Simulation summary

## InGaZnO4 in the amorphous state, Ga atom (bonded to 5 O; 3.66 Å from the defect) at interstitial H (charge +1; as a hydroxyl; nearest metals Ga at 2.3 Å, Zn at 2.6 Å, In at 2.8 Å, In at 2.9 Å and In at 3.0 Å)
r²SCAN results
remark: such values missed their lab check; a learned potential made the glass; includes a lasting rearrangement of the glass
⁷¹Ga NMR quadrupolar coupling parameter C_Q: 5.8 MHz
asymmetry parameter of the nuclear quadrupole interaction: 0.53